DFT results

Task: estimate the ωB97M-V/C-PCM//B3LYP-D4 result for hydrolytic Si–N scission by the acid H3O⁺(aq) in a SiF3-N(SiH3)2 cluster representing silicon nitride (4 extra explicit H2O, [etchant] = 1 M, associative pathway) (remark: this method missed its lab check; the change with temperature is unreliable; probably too high, as the hydronium must stay beside the bond; ωB97M-V's Si-N barriers are far below those from measured etch rates).
Answer: log10 of the per-bond transition state theory rate in s⁻¹ at 80 °C in 1 M etchant 1.9 and log10 of the per-bond transition state theory rate in s⁻¹ at 160 °C in 1 M etchant 2.0

Task: estimate the HSE06+D3(BJ) result for W-on-Hf substitution near the interface between an amorphous HfO2 overlayer and a WSe2 monolayer (a-HfO2 side, 2.7 Å from interface 1, site with 7 O nearest neighbors) (remark: one site in one model; one charge is only metastable; the glass itself may hold the carrier; includes a wider rearrangement of the stack; not converged with the cell's size; this method missed its lab check; includes rebonding).
Answer: optical charge transition level from -1 to 0 with respect to the VBM of single-layer WSe2, positive upward 0.81 eV, structural relaxation energy after vertical charging, q = -1 to q = 0 1.29 eV and configuration coordinate displacement ΔQ for the 0/-1 transition 21.7 amu^½ Å

Task: estimate the LDA on r²SCAN+rVV10 geometries result for a free-standing brookite TiO2(111) slab with 4 cation layers (4 adsorbed H2O per face per 74 Å² surface unit cell, indices based on a 9.2 × 5.4 × 5.1 Å unit cell) (remark: not checked against measurements; sensitive to the arrangement of H).
Answer: abs. face-to-face vacuum-level offset 0.00 eV

Q: What does harmonic transition-state theory on RPBE//rev-vdW-DF2 give for SiHCl3* → SiCl3* + H* on the Si-terminated TaSi2(10-12) surface with 7.9 CH3/nm² preadsorbed (1.53 nm² of surface per periodic cell) (remark: the layer has a lower arrangement that the search missed; the surface itself rearranges; the barrier may be too low, as DFT didn't follow the whole path; may be too fast, as any rise to the separated fragments isn't counted)?
A: The log10(reaction probability per collision from the gas) at 300 °C, site blocking by the layer ignored is -18.3.